{"compound": "glassy SiO2 of low density", "system": "one Ar atom, at one cell's lowest site, centred 3.35 Å from the nearest atom of the undisturbed glass, closest contact Ar to O 3.36 Å, at rest", "method": "r2SCAN+rVV10", "remark": "the glass is a bond-switching model", "highest harmonic frequency of the guest (host atoms fixed) [cm^-1]": 60}